Crystal, Symmetry, Case, Functional, Remark, Result
reaction CuI(g) + SiHCl3(g) → Cu(SiCl3)(g) + HI(g), -, -, transition-state theory with Eckart tunneling on r2SCAN-D4//ωB97X-D3(BJ), not checked against measurements, "log10 rate constant (cm3 molecule-1 s-1, 100 °C, high-P limit) -21.1; log10 rate constant (cm3 molecule-1 s-1, 200 °C, high-P limit) -18.7; log10 rate constant (cm3 molecule-1 s-1, 300 °C, high-P limit) -17.1; log10 rate constant (cm3 molecule-1 s-1, 400 °C, high-P limit) -16.0"
Cl grain boundary diffusion along the Σ9 (114)[1-10] symmetric tilt boundary in fcc Cu, -, -, RPBE, the same calculation in r2SCAN missed its lab check, migration energy of the Cl–vacancy pair on Cu sites along [1-10] 0.72 eV; migration energy of the Cl–vacancy pair on Cu sites along [22-1] 1.04 eV; chlorine interstitial or interstitialcy migration barrier in the [1-10] direction 0.65 eV
reaction SiHCl3* → SiCl3* + H* on Si-terminated CoSi2(111) precovered with 2.7 Me-amd per nm², -, "1.49 nm² cell, Me-amd: N,N'-dimethylacetamidinate", RPBE//rev-vdW-DF2, "the layer has a lower arrangement that the search missed; the barrier may be too low, as DFT didn't follow the whole path", transition-state energy relative to the gas-phase reactant 1.43 eV
aqueous cleavage of the Si-O bond of Si(OH)3-OAs(OH)2 (a cluster model of arsenic-doped oxide) by OH⁻ with N(CH3)4⁺, -, "1 M pre-complexed etchant, +3 explicit H2O, associative route", LC-ωPBE-D3(BJ)/SMD//B3LYP-D4, this method missed its lab check; the change with temperature is unreliable, "log10 k (Eyring, per bond, k in s⁻¹, 80 °C, 1 M preassociated etchant) 6.5"
niobium carbide, No. 225, "silver diffusing by the vacancy mechanism, substituting for C, as a complex with a vacant C site", PBEsol on r2SCAN geometries, the same calculation in r2SCAN missed its lab check; the ideal crystal is unstable in this method, activation energy for diffusion with a frozen-in vacancy concentration 3.09 eV
Ta4N3, I4/mmm, "Zr on Ta's site, vacancy-ordered rock-salt structure, the lowest of the inequivalent sites", RPBE on r2SCAN geometries, not checked against measurements, "Zr impurity formation energy, referenced to bulk Zr and bulk Ta -1.29 eV"
CH3O adsorbed on Ru(0001) precovered with 1.3 hfac per nm², -, "1.59 nm² cell, hfac: hexafluoroacetylacetonate", RPBE//rev-vdW-DF2, the same calculation in rev-vdW-DF2 missed its lab check on clean surfaces; the clean surface's cell may differ in width, adsorption energy penalty vs. the clean surface (positive = weaker binding) -0.16 eV
MFM capacitor of tetragonal (P4mm) KNbO3 (001) with its Rh-terminated RhAl(001) top and bottom electrodes shorted, -, "16 cation planes thick, ending in NbO2 below and KO above, CsCl-type RhAl strained to fit the film, abrupt single-domain model, polarized toward the top interface, reached by spontaneous reversal from the opposite polarity, planes counted from the interface that the polarization points away from", r2SCAN+rVV10, not checked against measurements; the electrode is strained by up to 5.6%, mean cation Bader charge q_Bader in cation plane 1 2.61 e; mean cation Bader charge q_Bader in cation plane 2 0.84 e; mean cation Bader charge q_Bader in cation plane 3 2.84 e; mean cation Bader charge q_Bader in cation plane 4 0.83 e; mean cation Bader charge q_Bader in cation plane 5 2.85 e; mean cation Bader charge q_Bader in cation plane 6 0.83 e
amorphous In-Ga-O with In:Ga = 3:1, -, "O atom (neighbours Ga at 1.91 Å (which has 4 O), Ga at 2.06 Å (5 O), In at 2.24 Å (6 O), In at 2.30 Å (5 O); 2.44 Å from the defect) at an O vacancy (charge 0; the missing O was bonded to 2 In and 1 Ga; nearest metals In at 1.9 Å, In at 2.1 Å, Ga at 2.1 Å, In at 3.4 Å and In at 3.5 Å)", LAK ΔSCF on r2SCAN geometries, not checked against measurements; a learned potential made the glass; it may ionize in a larger cell, O 1s core-level binding energy shift relative to the O average in the defect-free film 0.06 eV
substitutional S (for Si) at the B20-CoSi/bcc-Ta (001)/(110) coincidence interface, -, "1 solute per 1.15 nm², 6:15 surface unit cell match, twist angle 1°, Ta strain 2.7% and -3.2%", RPBE, "not checked against measurements; an idealized interface, with no sites tried inside the Ta; the interface was relaxed in a higher electronic state", min E_seg vs. substitutional solute in bulk CoSi (E_seg < 0: segregation favored) -1.58 eV
In-for-Ni substitution in amorphous Ni50Ta50, -, avg. over sites, DFT (r2SCAN), a learned potential made the glass, Bader charge of In -0.22 e; VB(In) 17.0 Å^3; In magmom 0 μB; NN distance around In 2.45 Å
reconstructed a-Al2O3 surface with OH, -, "recoil ejection of OH from the surface, COM kick to OH along the outward normal, 1 O-Al bond to slab, group's O at depth 0.41 Å from topmost atom, A_cell = 1.11 nm², T = 0 K", HSE06 on r2SCAN geometries, not checked against measurements; a learned potential made the glass, ΔE for removal of neutral OH to infinity (all atoms frozen) 6.12 eV
Ge4SeS3, No. 2, "point defect W_Ge, ordered compound, not a random alloy, Wyckoff site 2i, 3 × S at d_avg = 2.44 Å", DD-RSH-CAM, a charge may not be stable, minimum stable charge state -2 e
tungsten, No. 229, "randomly distributed substitutional Zn on W sites, defect-to-lattice-site ratio 12.0:100", r2SCAN on PBEsol geometries, -, approximate percentage of the projected density of states at EF on W atoms 97 %; approximate percentage of the projected density of states at EF on Zn atoms 3 %
antiparallel bilayer of Sb2Te3 in AbCaB CbAcB stacking, -, "stacking notation starts at the bottom, capitals mark anions", HSE06-D3(BJ) on r2SCAN+rVV10 geometries, not checked against measurements, ΔV (top vacuum − bottom vacuum) 43.3 mV
"m-ZrO2 (-111) slab in vacuum (P21/c, 6 cation layers)", -, "2 H2O adsorbed on each face and 1 Sr for Zr with 1 V_O, all per 44 Å² cell, dopants mid-slab", r2SCAN+rVV10, not checked against measurements, average ECN of Sr 6.4; average bond length around strontium 2.451 Å; mean Sr Bader charge 1.60 e; minimum distance between Sr and the oxygen vacancy 1.68 Å; average bond vector change in regions remote from the dopants 0.04 Å
gaseous AlMe(nPr), -, name: methyl(propyl)aluminium, G0W0@ωB97X-D3(BJ)//ωB97X-D3(BJ), not checked against measurements, "EB of occupied level 1 (numbered from the HOMO, degenerate levels grouped) 7.2 eV; EB of occupied level 2 (numbered from the HOMO, degenerate levels grouped) 9.5 eV; EB of occupied level 3 (numbered from the HOMO, degenerate levels grouped) 9.9 eV; EB of occupied level 4 (numbered from the HOMO, degenerate levels grouped) 12.0 eV; EB of occupied level 5 (numbered from the HOMO, degenerate levels grouped) 12.1 eV; EB of occupied level 6 (numbered from the HOMO, degenerate levels grouped) 12.5 eV"
gaseous MoO2Cl2(thf)⁺, -, "doublet, in loosely held pieces, cation of: dichlorodioxo(tetrahydrofuran)molybdenum", ωB97X-D3(BJ), -, Hirshfeld charge on Mo 0.90 e; Hirshfeld charge per Cl atom -0.08 e; integrated spin density on the Mo atom (Hirshfeld partitioning) 0.00; Hirshfeld spin population on each Cl atom 0.00
"regular C-C bond near the SiO2/4H-SiC interface (polar faces, model 4)", -, "1.1 Å into the 4H-SiC from interface 1, the Si face, (0001), of 4H-SiC against SiO2, total charge 0, reaction: C-C + H2S → C-SH + H-C", DFT (r2SCAN), "one path at one site in one model; an end point may not be fully relaxed; more than one step, with one saddle converged; the path dips below its end; not checked against measurements", reverse barrier 1.60 eV
amorphous In-Ga-Zn oxide (In:Ga:Zn = 3:2:1), -, "O atom (bonded to 1 In and 2 Ga at 1.83 to 2.11 Å), defect-free, quenched sample 6", DFT (r2SCAN), such values missed their lab check; a learned potential made the glass, ¹⁷O QCC (C_Q) 4.90 MHz; ηQ 0.42
polar orthorhombic hafnium oxide, No. 29, "Y_Hf-Y_Hf associate, charge -1, spin 1/2, about C1 symmetry, nucleus: Hf with 7 O at 2.03 to 2.28 Å, 4.51 Å from the atom with the most spin", hybrid DFT (HSE06), this charge is never the stable one; the electron may be partly the host's own, ∫(ρ↑ − ρ↓) dV over the atom's Voronoi cell 0.002 electrons; net p-electron spin within the atom's projector augmented-wave sphere 0.001 electrons; atomic d spin population ρd (PAW sphere) -0.001 electrons
MgZn3Se4, No. 215, "point defect Si_Se, ordered alloy", DD-RSH-CAM, -, "shortest Si–Se bond length, q = +4 2.32 Å; Si dopant offset from the lattice site at q = +4 2.45 Å; shortest Si–Zn bond length, q = +2 2.32 Å; Si dopant offset from the lattice site at q = +2 1.85 Å; shortest Si–Zn bond length, q = +1 2.40 Å; Si dopant offset from the lattice site at q = +1 0.85 Å"
beta-silicon nitride, -, "O_i-P_Si associate, spin magnetic moments of 0 and 1 μB in charge states +1 and 0, respectively, metastable in charge state 0", hybrid DFT (HSE06), the pair isn't bound at some charges; such energies were too low in their lab check, "Eem for electron capture at q = +1 (vertical, if radiative) 0.37 eV; E_opt (vertical), electron photoionization to the conduction band from charge 0 3.54 eV; Eem for hole capture at q = 0 (vertical, if radiative) 2.22 eV; Franck-Condon photoionization energy for hole release from charge +1 5.40 eV"
the aqueous cleavage of the Si-N bond of Si(NHSiH3)(NH2)2-NHSiH3 (a cluster model of silicon nitride) by HF2⁻ with NH4⁺, -, "3 further explicit waters, etchant at 1 mol/L, its parts already together, associative path", ωB97M-V/SMD//B3LYP-D4, this method missed its lab check, electronic energy of INT3 (adduct) relative to the separated reactants -129.5 kJ/mol; ΔE_elec of hydrogen-transfer TS4 relative to infinitely separated reactants -96.7 kJ/mol; E(adduct INT4) − E(separated reactants) -98.6 kJ/mol; electronic energy of transition state 5 (H transfer) vs. separated reactants -81.7 kJ/mol; ΔE_elec(separated reactants → adduct IM5) -92.4 kJ/mol; TS6 electronic energy relative to separated reactants (Si-N bond breaking) -73.5 kJ/mol